Simulation summary

* Cd2SrP2 in #164: DFT-r2SCAN hole mass in the heaviest direction 0.71 mₑ, holes' distance to the next band at their edge 0.00 eV, electrons' least distance to the next band, among the states near their edge 0.07 eV, holes' least distance to the next band, among the states near their edge 0.00 eV, distance from the electrons' edge to the other spin's 0.00 eV, distance from the holes' edge to the other spin's 0.00 eV
* mercury(II) tungstate in #15: DFT-r2SCAN hole mass in the heaviest direction 2.39 mₑ, holes' distance to the next band at their edge 0.17 eV, electrons' least distance to the next band, among the states near their edge 0.10 eV, holes' least distance to the next band, among the states near their edge 0.00 eV, mean mass of the heavier carrier 1.33 mₑ, ratio of the heavier carrier's mean mass to the lighter one's 1.67
* Mn2CaAs2 in #164: r2SCAN+rVV10 hole mass in the heaviest direction 1.36 mₑ, holes' distance to the next band at their edge 0.00 eV, electrons' least distance to the next band, among the states near their edge 0.85 eV, holes' least distance to the next band, among the states near their edge 0.00 eV
* TlOBr in #59: r2SCAN+rVV10 hole mass in the heaviest direction 5.859 mₑ, holes' distance to the next band at their edge 0.14 eV, mean electron mass within the layers 0.21 mₑ
* ScTeI in #59: DFT-r2SCAN hole mass in the heaviest direction 10.07 mₑ, holes' distance to the next band at their edge 0.30 eV, electrons' least distance to the next band, among the states near their edge 0.00 eV, holes' least distance to the next band, among the states near their edge 0.23 eV, mean hole mass within the layers in r2SCAN 0.27 mₑ
* NaMnSb in P4/nmm: r2SCAN+rVV10 hole mass in the heaviest direction 4.71 mₑ, holes' distance to the next band at their edge 0.00 eV, electrons' least distance to the next band, among the states near their edge 0.00 eV, holes' least distance to the next band, among the states near their edge 0.00 eV
* HgAs2O6 in P-31m: r2SCAN+rVV10 hole mass in the heaviest direction 1.30 mₑ, holes' distance to the next band at their edge 0.00 eV, electrons' least distance to the next band, among the states near their edge 3.88 eV, holes' least distance to the next band, among the states near their edge 0.00 eV
* LiLuPdSn in F-43m: r2SCAN+rVV10 hole mass in the heaviest direction 0.24 mₑ, holes' distance to the next band at their edge 1.08 eV, electrons' least distance to the next band, among the states near their edge 1.22 eV, holes' least distance to the next band, among the states near their edge 0.43 eV, complexity factor of the electrons 15.6
* Hg9Ag2Sb4I8 in #81: DFT-r2SCAN hole mass in the heaviest direction 2.45 mₑ, holes' distance to the next band at their edge 0.26 eV, electrons' least distance to the next band, among the states near their edge 1.15 eV, holes' least distance to the next band, among the states near their edge 0.11 eV, distance from the electrons' edge to the other spin's 0.00 eV, distance from the holes' edge to the other spin's 0.00 eV
* ordered In2Te0.5Se2.5 in #6: r2SCAN+rVV10 hole mass in the heaviest direction 2.733 mₑ, holes' distance to the next band at their edge 0.11 eV, mean hole mass within the layers 1.40 mₑ
* silver aluminum disulfide in #156: DFT-r2SCAN hole mass in the heaviest direction 1.25 mₑ, holes' distance to the next band at their edge 0.43 eV, least vertical distance from the electrons' band to the next, near its edge 2.92 eV, holes' least distance to the next band, among the states near their edge 0.00 eV, distance from the electrons' edge to the other spin's 0.00 eV, distance from the holes' edge to the other spin's 0.00 eV
* Zr3I2Br4 in #8: DFT-r2SCAN hole mass in the heaviest direction 21.33 mₑ, holes' distance to the next band at their edge 0.03 eV, electrons' least distance to the next band, among the states near their edge 0.13 eV, holes' least distance to the next band, among the states near their edge 0.00 eV, mean mass of the heavier carrier in r2SCAN 0.70 mₑ, contrast between the electrons' and the holes' directions in r2SCAN 17.6
* Al2CuSbSe2 in #36: DFT-r2SCAN hole mass in the heaviest direction 3.00 mₑ, holes' distance to the next band at their edge 0.43 eV, electrons' least distance to the next band, among the states near their edge 0.14 eV, holes' least distance to the next band, among the states near their edge 0.29 eV, mean mass of the heavier carrier 0.38 mₑ
* AlReSi in #44: DFT-r2SCAN hole mass in the heaviest direction 14.37 mₑ, density-of-states mass of the holes 0.73 mₑ, holes' distance to the next band at their edge 0.94 eV, holes' least distance to the next band, among the states near their edge 0.66 eV, contrast between the electrons' and the holes' directions 15.9, mean mass of the heavier carrier 0.56 mₑ
* powellite (calcium molybdenum oxide): DFT-r2SCAN hole mass in the heaviest direction 16.62 mₑ, holes' distance to the next band at their edge 0.00 eV, electrons' least distance to the next band, among the states near their edge 0.22 eV, holes' least distance to the next band, among the states near their edge 0.00 eV
* AgI in Pc: r2SCAN+D4 (remark: or more) hole mass in the heaviest direction 50 mₑ
* SnSr3S4 in #160: r2SCAN+rVV10 hole mass in the heaviest direction 0.24 mₑ, holes' distance to the next band at their edge 2.63 eV, electrons' least distance to the next band, among the states near their edge 0.00 eV, holes' least distance to the next band, among the states near their edge 2.51 eV, distance from the electrons' edge to the other spin's 0.00 eV, distance from the holes' edge to the other spin's 0.00 eV
* Ga13Cu9S24 in #81: a calculation of effective masses (r2SCAN on HSE06+D3's structure, without spin-orbit coupling) (remark: or more) hole mass in the heaviest direction 50 mₑ
* Ruddlesden-Popper Ba2SnO4 in I4/mmm: DFT-r2SCAN hole mass in the heaviest direction 2.66 mₑ, holes' distance to the next band at their edge 0.73 eV, electrons' least distance to the next band, among the states near their edge 1.11 eV, holes' least distance to the next band, among the states near their edge 0.15 eV
* HfCuLiSe2S in #63: DFT-r2SCAN hole mass in the heaviest direction 8.60 mₑ, holes' distance to the next band at their edge 0.16 eV, electrons' least distance to the next band, among the states near their edge 0.08 eV, holes' least distance to the next band, among the states near their edge 0.10 eV, distance from the electrons' edge to the other spin's 0.00 eV, distance from the holes' edge to the other spin's 0.00 eV
* rubidium metatitanate in #63: DFT-r2SCAN hole mass in the heaviest direction 30.31 mₑ, holes' distance to the next band at their edge 0.21 eV, electrons' least distance to the next band, among the states near their edge 0.10 eV, holes' least distance to the next band, among the states near their edge 0.00 eV
* LiSbS2 in #166: DFT-PBE hole mass in the heaviest direction 1.10 mₑ, density-of-states mass of the holes 2.46 mₑ, holes' distance to the next band at their edge 1.47 eV, holes' least distance to the next band, among the states near their edge 1.31 eV, greatest mass of either carrier in any direction 3.61 mₑ
* Ac2CCl2 in #166: r2SCAN+D4 (remark: or more) hole mass in the heaviest direction 50 mₑ
* chromium selenide bromide in #59: r2SCAN+rVV10 hole mass in the heaviest direction 4.85 mₑ, holes' distance to the next band at their edge 0.25 eV, electrons' least distance to the next band, among the states near their edge 0.00 eV, holes' least distance to the next band, among the states near their edge 0.14 eV
* ordered Na0.5Li0.5BaSb in #51: r2SCAN+rVV10 hole mass in the heaviest direction 0.57 mₑ, density-of-states mass of the holes 0.32 mₑ, holes' distance to the next band at their edge 0.21 eV, holes' least distance to the next band, among the states near their edge 0.14 eV, contrast between the electrons' and the holes' directions 7.9, mean mass of the heavier carrier 0.40 mₑ
* schafarzikite-type MgSb2O4: DFT-r2SCAN hole mass in the heaviest direction 2.43 mₑ, holes' distance to the next band at their edge 0.00 eV, electrons' least distance to the next band, among the states near their edge 0.14 eV, holes' least distance to the next band, among the states near their edge 0.00 eV, distance from the electrons' edge to the other spin's 0.00 eV, distance from the holes' edge to the other spin's 0.00 eV
* ordered AlGe0.5Si0.5S in #11: a calculation of effective masses (r2SCAN on HSE06's structure, without spin-orbit coupling) (remark: or more) hole mass in the heaviest direction 50 mₑ
* lead(II) sulfite in #11: DFT-r2SCAN hole mass in the heaviest direction 5.12 mₑ, holes' distance to the next band at their edge 0.44 eV, electrons' least distance to the next band, among the states near their edge 0.05 eV, holes' least distance to the next band, among the states near their edge 0.29 eV
* GaCuI4 in #50: DFT-r2SCAN hole mass in the heaviest direction 2.18 mₑ, holes' distance to the next band at their edge 0.02 eV, electrons' least distance to the next band, among the states near their edge 0.48 eV, holes' least distance to the next band, among the states near their edge 0.00 eV, distance from the electrons' edge to the other spin's 0.00 eV, distance from the holes' edge to the other spin's 0.00 eV
* SnInSeBr in #31: DFT-r2SCAN hole mass in the heaviest direction 4.96 mₑ, holes' distance to the next band at their edge 0.16 eV, electrons' least distance to the next band, among the states near their edge 0.73 eV, holes' least distance to the next band, among the states near their edge 0.00 eV
* MnMgI6 in #146: r2SCAN+rVV10 hole mass in the heaviest direction 1.74 mₑ, holes' distance to the next band at their edge 0.05 eV, electrons' least distance to the next band, among the states near their edge 0.09 eV, holes' least distance to the next band, among the states near their edge 0.00 eV
* AlGeTe in #166: r2SCAN+rVV10 hole mass in the heaviest direction 1.05 mₑ, holes' distance to the next band at their edge 0.51 eV, electrons' least distance to the next band, among the states near their edge 1.17 eV, holes' least distance to the next band, among the states near their edge 0.41 eV, mean hole mass within the layers 1.05 mₑ